Calculated properties

According to DFT-HSE06, Co3Mn3Ti2O16 (space group Cm, monoclinic) has a computed band gap Eg of 2.70 eV.

According to DFT-HSE06, C6H4CdN4S2 (space group P21/m, monoclinic) has a computed band gap Eg of 3.61 eV.